According to DFT-r2SCAN, Sc5In2N7 (C2/m) (ordered C2/m structure with 33% unlike-atom pairs) has a configurational energy relative to the ordered C2/m structure containing 38% unlike pairs of 0.092 meV/atom. According to DFT-r2SCAN, Ti5Cr2N7 (C2/m) (C2/m order with 48% unlike pairs) (remark: doubtful: it includes the strain energy of another functional's geometry) has a configurational energy relative to the ordered C2/m structure containing 38% unlike pairs of -5.127 meV/atom.